Calculated properties

cubic YN(100)/cubic Si(100) interface by r²SCAN+rVV10 → work of separation 1.36 J/m², shortest distance across 1.82 Å, interface dipole -2.30 eV
hexagonal NiAs(10-10)/cubic NbN(100) interface by r²SCAN+rVV10 → work of separation 1.33 J/m², shortest distance across 2.63 Å, contact potential 2.02 eV